Calculated properties

| Formula | Space group | Case | Functional | Remark | Result |
|---|---|---|---|---|---|
| ordered Hf0.5Zr0.5O2 | Pc, No. 7 | S_O, polar orthorhombic phase, Hf and Zr in alternate (001) planes, charge +3, spin 1/2, on the O site with 2 Hf and 1 Zr at a mean 2.11 Å, about C1 symmetry, nucleus: O with 2 Hf at 2.11 to 2.43 Å and 2 Zr at 2.24 to 2.27 Å, 2.54 Å from the atom with the most spin | r²SCAN on HSE06 geometries | this charge is never the stable one; in a test radical the isotropic part was over 25% off the all-electron value | isotropic ¹⁷O hyperfine coupling a -9.39 MHz; axial ¹⁷O hyperfine coupling b (A∥ = a + 2b) -4.32 MHz |
| low quartz (O2Si) | - | Na_i-B_Si complex, charge -1, spin 1/2, about C1 symmetry, nucleus: O with 2 Si at 1.60 to 1.75 Å and 1 Na at 2.23 Å, 1.75 Å from the atom with the most spin | PBEsol on HSE06 geometries | this charge is never the stable one | isotropic ¹⁷O hyperfine coupling a -159 MHz; axial ¹⁷O hyperfine coupling b (A∥ = a + 2b) -13.7 MHz; quadrupole coupling eQVzz/h of ¹⁷O -4.53 MHz; net spin on the atom (in its Voronoi cell) 0.122 electrons |